r2SCAN+rVV10 run on Cd3Li2P4Sn (No. 121) finished: net spin moment = 0.00 μB per atom
DFT-r2SCAN run on Hf3ZrNi4 (Imm2) finished: net spin moment = 0.00 μB per atom
r2SCAN+rVV10 run on Te7Zr2 (No. 162) finished: net spin moment = 0.00 μB per atom
r2SCAN+rVV10 run on B2C2Mg (No. 64) finished: net spin moment = 0.00 μB per atom
r2SCAN+rVV10 run on BiNaO4Ti (No. 29) finished: net spin moment = 0.00 μB per atom
DFT-r2SCAN run on B2InO6Sc (No. 148) finished: net spin moment = 0.00 μB per atom
r2SCAN+rVV10 run on pyroxene-type BiGaO3 finished: net spin moment = 0.00 μB per atom
r2SCAN+U run on Mo3O8 (No. 11) finished: net spin moment = 0.09 μB per atom
DFT-PBEsol run on Cs2Ga2Te5 (No. 15) finished: net spin moment = 0.00 μB per atom
r2SCAN+U run on orthorhombic perovskite CdO3Ti (No. 62) finished: net spin moment = 0.00 μB per atom
DFT-HSE06 run on Mg5S6 (R-3m) finished: net spin moment = 0.00 μB per atom
DFT-r2SCAN run on Ca9O9Re (No. 129) finished: net spin moment = 0.00 μB per atom
r2SCAN+D4 run on Sb9Te (No. 166) finished: net spin moment = 0.00 μB per atom
DFT-r2SCAN run on Cl6LuTm (No. 15) (remark: 4f moments left out) finished: net spin moment = 0.00 μB per atom
DFT-r2SCAN run on Y2MgB4O10 (P21/c) finished: net spin moment = 0.00 μB per atom
DFT-r2SCAN run on C32Co8Li7O32Tl (No. 160) finished: net spin moment = 0.00 μB per atom
r2SCAN+rVV10 run on Hg2ZnTe3 (Cc) finished: net spin moment = 0.00 μB per atom
DFT-r2SCAN run on TiCoRu2B (P4/mbm) finished: net spin moment = 0.37 μB per atom
r2SCAN+rVV10 run on Hg10S8Se4SiTc (No. 1) finished: net spin moment = 0.00 μB per atom
DFT-r2SCAN run on Hg7Pd3 (No. 11) finished: net spin moment = 0.00 μB per atom
DFT-r2SCAN run on Mn5GaSi (P4/nmm) finished: net spin moment = 0.00 μB per atom
r2SCAN+D4 run on GeSb2Te (No. 160) finished: net spin moment = 0.00 μB per atom
r2SCAN+rVV10 run on AlAsBeGaSbTe (No. 156) finished: net spin moment = 0.00 μB per atom
DFT-r2SCAN run on Bi3Ca2F20K3Sr2 (No. 141) finished: net spin moment = 0.00 μB per atom